LAK on r²SCAN geometries run on InGaZnO₄ quenched into the amorphous state at 3 K ps⁻¹, Ga atom (bonded to 4 O; 3.44 Å from the defect) at an O vacancy (charge 0; the missing O was bonded to 1 Ga and 3 Zn; nearest metals Ga at 1.6 Å, Zn at 1.8 Å, Zn at 1.8 Å, Zn at 3.1 Å and Ga at 3.4 Å) (remark: such values missed their lab check; a learned potential made the glass) finished: C_Q (e²qQ/h) of ⁷¹Ga = 33.5 MHz